Computed values

r²SCAN+rVV10 run on ZnPbAs2 (R3m) finished: mean density of states in a window of roughly ±0.2 eV centred on EF = 0.111 states/eV per atom
WC run on SrCaCu2Ga2 (P-3m1) finished: mean density of states in a window of roughly ±0.2 eV centred on EF = 0.715 states/eV per atom
r²SCAN run on orthorhombic AlTaHf2C4 (Pmmm) finished: mean density of states in a window of roughly ±0.2 eV centred on EF = 0.116 states/eV per atom
PBEsol run on orthorhombic NbVN2 (Pmm2), same cell size and shape as TaNbN2 finished: mean density of states in a window of roughly ±0.2 eV centred on EF = 0.146 states/eV per atom
optB86b-vdW run on cubic Rh2MnSi (Fm-3m) finished: mean density of states in a window of roughly ±0.2 eV centred on EF = 0.526 states/eV per atom, average vF = 3.745 10⁵ m/s, spin polarization near the Fermi level = -0.58 %, largest single-site spin moment (m_max) = 3.593 Bohr magnetons
LDA run on MoTi2SiC4 (P3m1) finished: mean density of states in a window of roughly ±0.2 eV centred on EF = 0.322 states/eV per atom
r²SCAN+SOC run on rhombohedral Ga2In3N4As (R3m), +1.5% [0001] uniaxial strain finished: mean density of states in a window of roughly ±0.2 eV centred on EF = 0.054 states/eV per atom, strain energy per atom = 2.166 meV atom⁻¹, σ (uniaxial, tension positive) = 3.027 GPa
HSE06 run on Ir4NbV3 (I4/mmm) finished: mean density of states in a window of roughly ±0.2 eV centred on EF = 0.719 states/eV per atom
r²SCAN run on TiRhAg2 (I4/mmm), at 3 GPa finished: mean density of states in a window of roughly ±0.2 eV centred on EF = 0.411 states/eV per atom, average vF = 4.108 10⁵ m/s
vdW-DF-cx run on 1T-NbSe2 finished: mean density of states in a window of roughly ±0.2 eV centred on EF = 0.596 states/eV per atom, average vF = 4.671 10⁵ m/s
PBEsol run on monoclinic Y4AsSbBi2 (P2/m), same cell size and shape as Sc4AsSbBi2 finished: mean density of states in a window of roughly ±0.2 eV centred on EF = 0.165 states/eV per atom
PBEsol run on EuMn2P2 (P-3m1), on the lattice of EuMn2As2 finished: mean density of states in a window of roughly ±0.2 eV centred on EF = 1.025 states/eV per atom, spin polarization near the Fermi level = 37.94 %, largest single-site spin moment (m_max) = 6.666 Bohr magnetons
M11-L run on LaNiCuGa (R3m) finished: mean density of states in a window of roughly ±0.2 eV centred on EF = 0.725 states/eV per atom, average vF = 3.722 10⁵ m/s
PBEsol run on Zr4TiCu (P4/mmm) finished: mean density of states in a window of roughly ±0.2 eV centred on EF = 1.200 states/eV per atom, GH = 34.85 GPa, aggregate Young's modulus Y (VRH) = 94.31 GPa, C11 = 155.9 GPa, C12 = 61.23 GPa, C13 = 100.1 GPa
HLE17 run on hexagonal SnGaTi4 (P-6m2) finished: mean density of states in a window of roughly ±0.2 eV centred on EF = 1.035 states/eV per atom
r²SCAN run on Pt2Mo-type Ni2V (Immm) finished: mean density of states in a window of roughly ±0.2 eV centred on EF = 0.816 states/eV per atom, average vF = 3.641 10⁵ m/s
GFN1-xTB (tight binding) run on tetragonal Ge2SiC (P-4m2), under 6 GPa finished: mean density of states in a window of roughly ±0.2 eV centred on EF = 0.096 states/eV per atom
r²SCAN run on tetragonal Co2AgTa (P4/mmm), same cell size and shape as TaAgAl2 finished: mean density of states in a window of roughly ±0.2 eV centred on EF = 0.895 states/eV per atom, average vF = 3.972 10⁵ m/s, intraband plasma frequency ωp (isotropic average) = 5.359 eV, in-plane Drude plasma frequency = 5.790 eV, Drude plasma energy ħω_p along the c axis = 4.369 eV, (ρλ)_avg over directions = 8.113 10⁻¹⁶ Ω m²
HSE06 run on trigonal ReNbSeTe3 (P3m1) finished: mean density of states in a window of roughly ±0.2 eV centred on EF = 0.377 states/eV per atom, largest single-site spin moment (m_max) = 0.834 Bohr magnetons
LDA run on tetragonal HgMg3O4 (P4/mmm) finished: mean density of states in a window of roughly ±0.2 eV centred on EF = 0.050 states/eV per atom
r²SCAN+SOC run on hexagonal Ag4V3 (P6/mmm) (remark: doubtful: the average over energy may be far from the value at the Fermi level itself, and can even change the other way) finished: mean density of states in a window of roughly ±0.2 eV centred on EF = 0.659 states/eV per atom
HSE06 run on delta-Ni2Al3 (P-3m1), -3% [11-20] uniaxial strain, lateral dimensions fixed finished: mean density of states in a window of roughly ±0.2 eV centred on EF = 0.200 states/eV per atom, strain energy per atom = 10.30 meV atom⁻¹, σ (uniaxial, tension positive) = -8.463 GPa
mBEEF run on tetragonal Pt4Os (I4/m) finished: mean density of states in a window of roughly ±0.2 eV centred on EF = 0.892 states/eV per atom
vdW-DF-cx run on tetragonal SnPt4 (I4/m) finished: mean density of states in a window of roughly ±0.2 eV centred on EF = 0.735 states/eV per atom